crystal	space group	method	result
Fe2PtCu	Pmmn	DFT (r2SCAN)	net spin moment 1.59 μB/atom
LaCo2SnSb	P4/nmm, No. 129	DFT (r2SCAN)	resistivity × MFP, worst axis 42.8 ×10⁻¹⁶ Ω m²
C6N3S2F8	P-1, No. 2	r2SCAN+rVV10	E_above_hull 307 meV per atom; atomisation energy per atom 4.66 eV atom⁻¹; theoretical density 2.30 g/cm3
Ba2NiCuAs2	P-6m2, No. 187	DFT (r2SCAN)	R at λ = 450 nm 27 %; R at λ = 550 nm 35 %; R at λ = 633 nm 33 %; R at λ = 650 nm 32 %